Q: What does r2SCAN+rVV10 give for MnSb2Se5 [P-1] (remark: the magnetic order is undecided)?
A: The highest magnetic moment on any atom is 3.24 μ_B, the volume magnetization μ0M is 0.17 T, the Fermi-level spin polarization magnitude is 94 % and the energy by which FM order is favored over the best competing order is 0.0 meV per magnetic atom.